Computed values

Calculations on polar orthorhombic (Pca21) Hf0.5Zr0.5O2 with Y on 6.25% of the cation sites and compensating vacancies on 1.56% of the O sites ((001) film at -3% biaxial strain, one quasi-random Hf15Zr15Y2O63 cell, uniform polarization reversal with the polar and spacer layers swapping roles) with r2SCAN+rVV10 (remark: this method missed its lab check; real films switch at far lower fields) yield an intrinsic coercive field from the path's steepest slope (forward) of 10.9 MV/cm and an intrinsic coercive field from the path's steepest slope (backward) of 8.6 MV/cm.

With r2SCAN+rVV10, we obtain for vacancy-compensated Sr-doped Pca2₁ HfO2, Sr on 3.12% of cation sites and vacancies on 1.56% of O sites ((111) thin film, in-plane biaxial strain -1%, one Hf31SrO63 quasirandom supercell, homogeneous ferroelectric switching with the path passing through the tetragonal polymorph) (remark: this method missed its lab check; the tetragonal structure is distorted; real films switch at far lower fields) an intrinsic coercive field from the path's steepest slope (forward) of 20.3 MV/cm and an intrinsic coercive field from the path's steepest slope (backward) of 13.4 MV/cm.

Calculations on polar orthorhombic HfO2 (space group Pca2_1) with 12.5% of the cations replaced by Ta and 6.25% of the anions replaced by N (zero stress, single Hf28Ta4O60N4 SQS, homogeneous polarization switching via Pbcm, O ions crossing the cation planes) with DFT (r2SCAN) (remark: the same calculation in r2SCAN+rVV10 missed its lab check; real films switch at far lower fields) yield an intrinsic coercive field from the path's steepest slope (forward) of 17.5 MV/cm and an intrinsic coercive field from the path's steepest slope (backward) of 17.8 MV/cm.

With DFT (PBEsol), we obtain for vacancy-compensated Ca-doped Pca2₁ Hf0.5Zr0.5O2, Ca on 3.12% of cation sites and vacancies on 1.56% of O sites (Zr16Hf15CaO63 SQS (one configuration), (111) film strained biaxially by -3%, collective polarization reversal, anions crossing the cation planes, Pbcm-mediated) (remark: the same calculation in r2SCAN+rVV10 missed its lab check; real films switch at far lower fields) an intrinsic coercive field from the path's steepest slope (forward) of 15.8 MV/cm and an intrinsic coercive field from the path's steepest slope (backward) of 18.0 MV/cm.

Calculations on polar orthorhombic (Pca21) Hf0.5Zr0.5O2 with Mg on 3.12% of the cation sites and compensating vacancies on 1.56% of the O sites ((001) film at -2% biaxial strain, one quasi-random Zr16Hf15MgO63 cell, uniform polarization reversal with oxygen crossing the cation planes, through Pbcm) with DFT (PBEsol) (remark: the same calculation in r2SCAN+rVV10 missed its lab check; real films switch at far lower fields) yield an intrinsic coercive field from the path's steepest slope (forward) of 18.1 MV/cm and an intrinsic coercive field from the path's steepest slope (backward) of 18.3 MV/cm.

Calculations on HfO2 (Pca2₁) doped with Ti at 6.25% of the cation sublattice ((111) thin film, in-plane biaxial strain 0%, one Hf30Ti2O64 quasirandom supercell, homogeneous ferroelectric switching with the path passing through the tetragonal polymorph) with r2SCAN+rVV10 (remark: this method missed its lab check; the tetragonal structure is distorted; real films switch at far lower fields) yield an intrinsic coercive field from the path's steepest slope (forward) of 16.5 MV/cm and an intrinsic coercive field from the path's steepest slope (backward) of 19.4 MV/cm.

With DFT (r2SCAN), we obtain for Sc-substituted wurtzite AlN (8.33% cation-site substitution) ((0001) film with εxx = εyy = +3% in the film plane, one Al44Sc4N48 SQS supercell, all dipoles reversed together via the layered hexagonal structure) (remark: the same calculation in r2SCAN+rVV10 missed its lab check; real films switch at far lower fields) an intrinsic coercive field from the path's steepest slope (forward) of 21.0 MV/cm and an intrinsic coercive field from the path's steepest slope (backward) of 21.0 MV/cm.

Calculations on HfO2 (Pca2₁) doped with Si at 6.25% of the cation sublattice (Hf30Si2O64 SQS (one configuration), (111) film strained biaxially by -1%, collective polarization reversal, anions crossing the cation planes, Pbcm-mediated) with r2SCAN+rVV10 (remark: this method missed its lab check; real films switch at far lower fields) yield an intrinsic coercive field from the path's steepest slope (forward) of 20.0 MV/cm and an intrinsic coercive field from the path's steepest slope (backward) of 23.4 MV/cm.